Computed values

## cubic SrF$_2$ (space group No. 225), (111) surface, t$_{film}$ = 16.6 Å
GGA-PBEsol results
average distance from each atom to its closest neighbor: 2.485 Å
film thickness (nucleus to nucleus): 14.95 Å
min. internuclear distance: 2.474 Å